Compound & Space group & Theory & Result \\
\hline
FeTi$_{7}$C$_{6}$N$_{2}$ & Fm-3m & r2SCAN & shear modulus 203 GPa; Young's modulus 487 GPa \\
NiCoV2O7 & Cc & r²SCAN+U & largest altermagnetic splitting 0.20 eV; mean altermagnetic splitting 0.028 eV; lead of the best altermagnetic order over the best other 1.1 meV per magnetic atom \\
Zn$_{3}$Cu$_{2}$O$_{4}$ & Cc & r2SCAN & volume 11.8 Å³ per atom \\
Nb$_{6}$Si$_{4}$H & Pm & r2SCAN & energy of formation -0.64 eV per atom \\
CaNb2S6 & P1 & r2SCAN & energy of formation -1.29 eV per atom \\
CuMn$_{2}$ & I4/mmm & r2SCAN & density 7.18 g/cm³; cohesive energy 3.57 eV/atom; states at Fermi level 0.256 per eV per atom \\
SnCrF$_{7}$ & P-1 & r²SCAN+U+rVV10 & density 4.79 g/cm³; energy above competing phases 21 meV/atom \\
PdMnGe$_{2}$ & C2/m & r2SCAN & volume 16.2 Å³ per atom \\